First-principles data

| compound | symmetry | method | permittivity at 633 nm (ε1) | permittivity at 633 nm (ε2) |
|---|---|---|---|---|
| SnInPd2 | #74 | DFT (r2SCAN) | -2.7 | 24 |